Ni2In-type SrF<sub>2</sub> (P6<sub>3</sub>/mmc, No. 194); the Bethe-Salpeter equation for an X-ray absorption spectrum (on r2SCAN's bands) (remark: at one of F's 2 sites); X-ray absorption cross section at the first maximum of the fluorine K edge from the Bethe–Salpeter equation: 1.95 Mb
PtSnTe (Pca2<sub>1</sub>, No. 29); r2SCAN+rVV10; ρ<sub>calc</sub>: 10.59 g cm⁻³; formation energy with respect to competing phases: -100 meV atom⁻¹; cohesion energy: 4.61 eV per atom
CuSi<sub>2</sub>BP<sub>4</sub> (I-42m, No. 121); DD-r2SCANH with spin-orbit coupling; calculated band gap: 1.45 eV
ordered Sn<sub>0.125</sub>Ge<sub>0.875</sub>B<sub>3</sub> (Cm, No. 8); r2SCAN with the gap of HSE06, with independent particles; n<sub>max</sub> at 1550 nm: 3.43